Simulation summary

- HNMe2 adsorbed on 4H-SiC(0001), with one OH on each top Si atom, adsorbed as the whole molecule, 1.02 per square nanometre: HSE06-D3//r2SCAN+rVV10 (remark: not checked against measurements; an idealized termination) energy of adsorption, negative when adsorption is favorable -0.62 eV
- Al(CH₃)₃ on Ru(0001): optB88-vdW//rev-vdW-DF2 (remark: the same calculation in rev-vdW-DF2 missed its lab check; some starts fell apart, so it may be short-lived) Ead (negative = bound) -1.74 eV, formation energy referenced to solid Al and gas-phase CH₄ and H₂ 0.09 eV
- RuCp2 adsorbed on amorphous Si3N4 with 4.3 NH2 and 4.3 NH per nm², adsorbed as the whole molecule, 0.86 per square nanometre: HSE06-D3//r2SCAN+rVV10 (remark: not checked against measurements; one small patch, and a learned potential made the glass; the surface is metastable, as it has a lower form) energy of adsorption, negative when adsorption is favorable -0.87 eV
- HNMe2 adsorbed on hydroxylated monoclinic HfO2(-111), with 2.3 terminal OH and 2.3 bridging OH per nm², coverage 0.76 per nm², intact: RPA+rSE@PBEsol//r2SCAN+rVV10 (remark: not checked against measurements) energy of adsorption, negative when adsorption is favorable -1.59 eV
- c-CH₂CH₂CH₂CH₂CH₂CH₂/Ir(211): optB88-vdW//rev-vdW-DF2 (remark: the same calculation in rev-vdW-DF2 missed its lab check) Ead (negative = bound) -0.91 eV, energy of formation from CH₄(g) and H₂(g) 2.91 eV
- H2S adsorbed on bare Si(100), with buckled dimers (p(2×2)), coverage 0.85 per nm², intact: rev-vdW-DF2//r2SCAN+rVV10 (remark: the same calculation in r2SCAN+rVV10 missed its lab check; at best metastable, as a reacted form is lower in r2SCAN+rVV10) energy of adsorption, negative when adsorption is favorable -0.92 eV
- atomic H adsorbed on hydroxylated α-Al2O3(1-102), with 4.1 terminal OH and 4.1 bridging OH per nm², surface coverage 0.82 /nm²: rev-vdW-DF2//r2SCAN+rVV10 (remark: not checked against measurements) energy of adsorption, negative when adsorption is favorable -0.84 eV, adsorption energy with respect to 1/2 H₂(g) 1.59 eV
- RuCp2 adsorbed on fluorinated monoclinic ZrO2(-111), with 18.0 F per nm², adsorbed as the whole molecule, 0.75 per square nanometre: RPBE-D3//r2SCAN+rVV10 (remark: not checked against measurements; the surface is metastable, as it has a lower form; a bond of the surface opens) energy of adsorption, negative when adsorption is favorable -1.09 eV
- SiH3(NMe2) adsorbed on bare CoSi2(111), ending in a Si-Co-Si trilayer, adsorbed as the whole molecule, 0.91 per square nanometre: r2SCAN+rVV10 (remark: not checked against measurements; at best metastable, as a reacted form is lower in r2SCAN+rVV10) energy of adsorption, negative when adsorption is favorable -1.19 eV
- NH₃/AlN(10-10)-(NH₂,H) with one NH₂ on every top Al and one H on every top N, adsorbed as the whole molecule, 1.08 per square nanometre: ωB97M-V//r2SCAN+rVV10 (remark: not checked against measurements) energy of adsorption, negative when adsorption is favorable -0.34 eV
- H2 adsorbed on Rh(211): rev-vdW-DF2 (remark: this method missed its lab check) Ead (negative = bound) -0.59 eV
- Mo(C₆H₆)₂ on O/Mo(110) at an O precoverage of 11.4 atoms/nm², periodic surface cell of 1.75 square nanometres: RPBE//rev-vdW-DF2 (remark: the same calculation in rev-vdW-DF2 missed its lab check on clean surfaces; includes a transfer of charge that depends on the cell, and is probably overstated; the layer has a lower arrangement that the search missed) Ead (negative = bound) -0.92 eV
- Al(EtCp)I2 adsorbed on Al/Co-terminated CoAl(110): RPBE//rev-vdW-DF2 (remark: the same calculation in rev-vdW-DF2 missed its lab check; a bond is so stretched that an adsorbate may be little more than its pieces; some starts fell apart, so it may be short-lived) Ead (negative = bound) -1.69 eV, formation energy relative to Al(s), CH₄(g), HI(g) and H₂(g) 4.40 eV
- Pt(MeCp)Me3 adsorbed on Si0.5Ge0.5(100)-(2×1), with one H on each dimer atom, adsorbed as the whole molecule, 0.82 per square nanometre: r2SCAN+rVV10 (remark: not checked against measurements; one random arrangement of the alloy) energy of adsorption, negative when adsorption is favorable -0.53 eV
- Ti(OiPr)4 adsorbed on hydroxylated anatase TiO2(001), with 4.7 terminal OH per nm², coverage 0.39 per nm², intact: r2SCAN+rVV10 (remark: not checked against measurements; the real surface's reconstruction is left out) energy of adsorption, negative when adsorption is favorable -1.90 eV
- C₆H₆ adspecies on the Si termination of tetragonal WSi₂(112): r2SCAN+rVV10//rev-vdW-DF2 (remark: the same calculation in rev-vdW-DF2 missed its lab check) Ead (negative = bound) -1.11 eV, energy of formation from CH₄(g) and H₂(g) 6.16 eV
- Mo(C6H6)2 adsorbed on amorphous SiO2 with 4.1 F per nm², coverage 0.69 per nm², intact: ωB97M-V//r2SCAN+rVV10 (remark: not checked against measurements; one small patch, and a learned potential made the glass; the surface is metastable, as it has a lower form) energy of adsorption, negative when adsorption is favorable -0.71 eV
- Mo/N-terminated β-Mo₂N(001) with adsorbed MoI₃: r2SCAN+rVV10//rev-vdW-DF2 (remark: the same calculation in rev-vdW-DF2 missed its lab check; some starts fell apart, so it may be short-lived) Ead (negative = bound) -5.77 eV, formation energy referenced to solid Mo and gas-phase HI and H₂ -5.35 eV
- adsorbed OH on fluorinated bixbyite-phase In₂O₃(111) with a bridging F density of 3.4 nm⁻², adsorbed as the whole molecule, 0.56 per square nanometre: r2SCAN+rVV10 (remark: not checked against measurements) energy of adsorption, negative when adsorption is favorable -1.30 eV
- TiBr₄ on (131)-oriented C54 TiSi₂ with a mixed Si/Ti terminating layer (crystal axes chosen so that a < b < c): r2SCAN+rVV10//rev-vdW-DF2 (remark: the same calculation in rev-vdW-DF2 missed its lab check; some starts fell apart, so it may be short-lived) Ead (negative = bound) -3.77 eV, formation energy referenced to solid Ti and gas-phase HBr and H₂ -8.94 eV
- cyclic CH(SiI₃)CHCHCHCH adsorbed on Si-terminated NiSi₂(111): rev-vdW-DF2 (remark: this method missed its lab check) Ead (negative = bound) -1.69 eV, formation energy relative to HI(g), SiH₄(g), CH₄(g) and H₂(g) 2.12 eV
- C₆H₆ on Cu(111): rev-vdW-DF2 (remark: this method missed its lab check) Ead (negative = bound) -0.57 eV, energy of formation from CH₄(g) and H₂(g) 5.79 eV
- AlMe2Cl adsorbed on graphite(0001), adsorbed as the whole molecule, 0.77 per square nanometre: r2SCAN+rVV10 (remark: not checked against measurements; counts from the monomer, though the vapour can be largely dimers) energy of adsorption, negative when adsorption is favorable -0.56 eV
- AlH2(dmap) adsorbed on Al-terminated θ-CuAl2(001), dmap: 1-dimethylamino-2-propoxide: optB88-vdW//rev-vdW-DF2 (remark: the same calculation in rev-vdW-DF2 missed its lab check) Ead (negative = bound) -2.30 eV, E_f [Al(s)/CH₄(g)/H₂O(g)/NH₃(g)/H₂(g) references] 1.16 eV